Computed values

## Ge4Se3S [P-1], Ir on Ge's site, an ordered alloy, on the 2i site with 1 S + 2 Se neighbours at a mean 2.53 Å, with the pure elements as reservoirs
r2SCAN+rVV10 with HSE06 band edges results
remark: not checked against measurements
formation energy for E_F in the middle of the band gap: 1.02 eV
energetically most favorable charge state, Fermi level halfway between VBM and CBM: -1 e

## As-doped γ-InSe (space group R3m), 6.25% As on the Se sublattice, 1.1×10²¹ cm⁻³, 3D bulk layered phase, charge-neutral ordered dopants, site bonded to 3 In, lower half of its layer along z, undoped r2SCAN+rVV10 cell, 3m dopant site, no spin-orbit
HSE06 on r2SCAN+rVV10 geometries results
remark: this method missed its lab check; another form is close in energy, and other methods may prefer it
Moss–Burstein shift from rigid-band doping of the pure host to the same hole concentration: 0.926 eV
rigid-band optical mass of the undoped host at the same hole density: 0.640 m₀
unscreened plasmon energy of the undoped host at matched hole density in the rigid-band approximation (RBA): 1.51 eV

## elementary step SiBr2I2* → SiBr2I* + I* on the Si-terminated (210) surface of TiSi (cell with b < c < a)
optB88-vdW//rev-vdW-DF2 results
remark: the same calculation in rev-vdW-DF2 missed its lab check; it probably has a faster way to split; no saddle, as the path falls straight to the products; further bonds break past the saddle
apparent activation energy along the proposed path, relative to the reactant in the gas phase: -2.26 eV

## a-ZrO2, one triplet O2 molecule, at one cell's bottleneck, in a ring of 4 Zr and 4 O atoms, centred 1.69 Å from the nearest atom of the undisturbed glass, closest contact O to O 2.18 Å, at the transition state
r2SCAN+rVV10 results
remark: a learned potential made the glass; bonds of the glass change; the search can miss sites where the gas takes an electron or reacts; for the intact gas, which may also react with the glass; the gas is partly an ion, which semilocal DFT favours; some of the gas's spin passes to the glass; a lower path may be missing
sum of the net Bader charges of the molecule's atoms: -0.66 e
molecular spin population as a fraction of that of the isolated molecule: 0.62
bond length r of the molecule: 1.326 Å
Δr_max of the host atoms: 0.93 Å
deformation energy of the glass: 2.13 eV

## intermetallic ScAl [Pm-3m], V_Sc^{0} center, chemical potentials bounded by the elemental phases or spontaneous vacancy formation, competing compounds not considered
r2SCAN results
remark: not checked against measurements
defect formation energy (Sc-rich): 1.25 eV
defect formation energy (Al-rich): 0.26 eV

## clean Cu(111), one impact of a neutral 25 eV Kr atom, target at 0 K, bombarded at normal incidence, line of incidence 0.71 and 1.90 Å from two Cu atoms in the top surface plane, depth zero at the highest host atom, negative on the vacuum side
r2SCAN molecular dynamics results
remark: one trajectory, not a mean
kinetic energy (KE) of the substrate atoms at a simulation time of 1.3 fs: 0.00 eV
kinetic energy (KE) of the substrate atoms at a simulation time of 9.8 fs: 0.00 eV
kinetic energy (KE) of the substrate atoms at a simulation time of 18.4 fs: 0.00 eV
kinetic energy (KE) of the substrate atoms at a simulation time of 27.1 fs: 0.01 eV
kinetic energy (KE) of the substrate atoms at a simulation time of 36.3 fs: 0.88 eV
kinetic energy (KE) of the substrate atoms at a simulation time of 40.8 fs: 4.67 eV

## amorphous InGaZnO4 quenched at 3 K/ps, O atom (bonded to 2 Ga and 1 Zn; 3.54 Å from the defect) at an O vacancy (charge +2; the missing O was bonded to 2 In and 2 Zn; nearest metals Zn at 2.1 Å, In at 2.2 Å, In at 2.3 Å, Zn at 2.5 Å and Ga at 2.7 Å)
LAK on r2SCAN geometries results
remark: such values missed their lab check; a learned potential made the glass; includes a lasting rearrangement of the glass
oxygen-17 quadrupolar coupling C_Q: 5.15 MHz

## luzonite Ga0.75Al0.25As [P-43m], B_i center, chemically ordered alloy
DD-RSH-CAM results
remark: a lower state may be missing; this method missed its lab check
charge-state transition level (+/-) referenced to the VBM: 1.24 eV
charge-state transition level (+/-) under the CBM: 0.66 eV

## clean Al(111), N atom (in H3N2; bonded to 2 H and N, and to Al of the surface) of the adsorbed product of the step N2H4 → NHNH2* + H* (N2H4 dissociates at a bond to H), 0.91 nm⁻² coverage
PBEsol ΔSCF on r2SCAN+rVV10 geometries results
remark: its lab check passed, but had no case like this; the product may have lower forms
BE(N 1s) relative to the Fermi edge with single-line experimental calibration: 401.03 eV

## Sr,Mo-codoped polar orthorhombic HfO2 (Pca2₁) with 6.25% Sr and 6.25% Mo on the cation sites, zero external stress, single Hf28Sr2Mo2O64 SQS cell, lowest-lying free (unconstrained) switching path found, 32-f.u. cell
r2SCAN+rVV10 results
remark: not checked against measurements; the saddle is unconfirmed
polarization switching barrier: 15.4 meV per formula unit

## beta-trisilicon tetranitride [P6_3/m], C_Si–Hf_Si complex, net magnetization 1 μB (q = -1), 0 μB (q = -2)
r2SCAN results
remark: it has rearranged away from the named sites; one vibration describes it poorly; from an extrapolated curve; such barriers missed their lab check, and real ones can be far lower
Marcus barrier for electron capture in charge state -1: 0.03 eV
height of the crossing point above the initial-state minimum in the configuration coordinate diagram, hole capture at q = -2: 0.13 eV
Marcus barrier for hole capture in charge state -2: 0.13 eV

## α-quartz SiO2(10-10) with 7.6 vicinal silanols per nm², after adsorbing 6.1 HF per nm², reaction HF(g) → HF(surface, split or whole), 1.31 nm² cell
r2SCAN+rVV10 results
remark: not checked against measurements
mean energy change of the reaction on going from zero to this coverage: -0.84 eV
mean energy of reaction for raising the coverage from 4.6 per nm² to this value: -0.80 eV

## zirconium(IV) silicate [I4_1/amd], V_Zr center, charge -1, spin 1/2, about C1 symmetry, nucleus: O with 1 Si at 1.61 Å and 2 Zr at 2.14 to 2.29 Å, 2.75 Å from the atom with the most spin
r2SCAN on HSE06 geometries results
remark: this charge is never the stable one; the state is in doubt; in a test radical the isotropic part was over 25% off the all-electron value
¹⁷O isotropic hyperfine coupling constant: -2.33 MHz
A_dip(¹⁷O) (A∥ = A_iso + 2A_dip): -5.38 MHz

## 3R-moly disulfide, Sc_Mo center
G₀W₀@r2SCAN + r2SCAN+rVV10 relaxation energies results
remark: less sure for a partly filled d or f shell; not converged with the cell's size; not checked against measurements
charge-state transition level (-/2-) referenced to the VBM: 0.88 eV

## adsorbed XeF2 on an unsupported WS2 monolayer, molecularly adsorbed at 0.72 per nm²
ωB97M-V//r2SCAN+rVV10 results
remark: not checked against measurements
E_slab+ads − E_slab − E_ads,free: -0.30 eV

## TiN(100), initially bare, with N swapped for 3 F at 1.4 nm⁻², recoil ejection of TiF from the surface, outward-normal kick to the whole TiF group, 4 Ti-N and 1 Ti-F bonds to the surface, Ti 1.79 Å below the highest atom, 0.71 nm² cell, 0 K
r2SCAN+rVV10 on r2SCAN geometries results
remark: not checked against measurements
E_removal (neutral TiF to infinite separation, unrelaxed): 7.50 eV